crystal  theory  result
single Al jump along O-Si-O (central Si in the +4 oxidation state) at the SiO2-on-Si(111) interface (model A, site no. 9, Si-O-Si bond angles 133° and 132°)  PET-MAD (a learned potential)  formation energy E_f relative to the atom in bulk crystalline Si 1.91 eV; reaction energy of the hop 0.448 eV
Si(0)-Si(III)-O hop of C at the interface of (110) silicon with SiO2 (structural model H, entry 17, 2.34 Å Si-Si bond, 129° Si-O-Si angle)  hybrid DFT (HSE06)  formation energy E_f relative to the atom in bulk crystalline Si 1.88 eV; reaction energy of the hop 2.01 eV; E_mig 2.46 eV
Si(001)/SiO2 interface (model A, ε = +1.0%) with Ge hopping via O-Ge_Si-O around site 1 (Ge substituting for Si⁴⁺, θ(Si-O-Si) = 118°, 132°)  HSE06 (CP2K, on relaxed structures, arrangements: 3)  formation energy E_f relative to the atom in bulk crystalline Si 2.82 eV; reaction energy of the hop -0.572 eV
Ga hopping along Si⁰-Si²⁺-O at a rough Si(001)/SiO2 interface (entry 27: Si-Si 2.45 Å, Si-O-Si 142°)  PET-MAD (a learned potential)  formation energy E_f relative to the atom in bulk crystalline Si 3.07 eV; E_mig 0.115 eV
H jump along the O-Si⁴⁺-O unit at site 30, with Si-O-Si bond angles of 153° and 157°, in model B of the SiO2/Si(001) interface  hybrid DFT (HSE06)  formation energy E_f relative to the atom in bulk crystalline Si 0.428 eV; reaction energy of the hop -0.0143 eV; E_mig 1.20 eV
migration of carbon from the NH-substituted O site past Si⁴⁺ to O at the +4.0%-strained interface of Si(001) with SiO2 (model B, Si–O–Si angles of 153° and 157° around site 30)  PET-MAD (a learned potential)  formation energy E_f relative to the atom in bulk crystalline Si 2.20 eV; reaction energy of the hop 1.62 eV
P hopping along Si²⁺-O-Si²⁺ at a thick Si(001)/SiO2 interface, model D (across 19: Si-O-Si 147°) at +0.5% strain  hybrid DFT (HSE06)  formation energy E_f relative to the atom in bulk crystalline Si 2.58 eV; reaction energy of the hop 0.00290 eV
single S jump along O-Si-O (central Si in the +4 oxidation state) at the SiO2-on-Si(001) interface (model A, site no. 30, Si-O-Si bond angles 161° and 154°)  PET-MAD (a learned potential)  formation energy E_f relative to the atom in bulk crystalline Si 2.16 eV; E_mig 1.41 eV
Si hopping along Si⁰-Ge(for Si²⁺)-O at a Si(001)/SiO2 interface, model A (entry 38: Si-Si 2.34 Å, Si-O-Si 143°)  PET-MAD (a learned potential)  formation energy E_f relative to the atom in bulk crystalline Si 4.08 eV; reaction energy of the hop 0.280 eV
interfacial Si hop in Si(110)/SiO2 (model C, path Si³⁺-O-Si⁴⁺, across #13, Si-O-Si = 136°, strain = +3.2%)  PET-MAD (a learned potential)  formation energy E_f relative to the atom in bulk crystalline Si 2.69 eV; reaction energy of the hop -0.0537 eV
As hopping along O-Si⁴⁺-O at a thick Si(001)/SiO2 interface, model F (around 25: Si-O-Si 159° and 122°) at +4.0% strain  PET-MAD (a learned potential)  formation energy E_f relative to the atom in bulk crystalline Si 3.63 eV; reaction energy of the hop 0.278 eV
lead migration along the Si⁰–Si³⁺–O pathway in model A of the interface between (001) silicon and SiO2 (entry 1, with Si–Si bond length 2.39 Å and Si–O–Si bond angle 118°) under an applied strain of +5.0%  PET-MAD (a learned potential)  formation energy E_f relative to the atom in bulk crystalline Si 1.89 eV; reaction energy of the hop 0.978 eV
Tl diffusion via the O–Si⁴⁺–O path around site 40 (∠Si–O–Si = 160° and 117°) in Si(110)/SiO2 interface model A at a strain of -1.2%  PET-MAD (a learned potential)  formation energy E_f relative to the atom in bulk crystalline Si 3.75 eV; reaction energy of the hop 1.01 eV
C hopping along Si⁰-Ge(for Si³⁺)-NH(for O) at a Si(110)/SiO2 interface, model D (entry 28: Si-Si 2.34 Å, Si-O-Si 139°)  HSE06 (CP2K, on relaxed structures)  formation energy E_f relative to the atom in bulk crystalline Si 1.53 eV; reaction energy of the hop 1.72 eV
N hopping along Si⁰-Ge(for Si³⁺)-S(for O) at a rough Si(001)/SiO2 interface (entry 19: Si-Si 2.35 Å, Si-O-Si 140°)  PET-MAD (a learned potential)  formation energy E_f relative to the atom in bulk crystalline Si -0.867 eV; E_mig 2.13 eV
amorphous SiO2 model A with K migrating along NH-Si(IV)-O around site 116 (NH substituted for one O, Si-O-Si angles 154° and 141°)  PET-MAD (a learned potential)  formation energy E_f relative to the atom in bulk crystalline Si -7.77 eV; E_mig 1.95 eV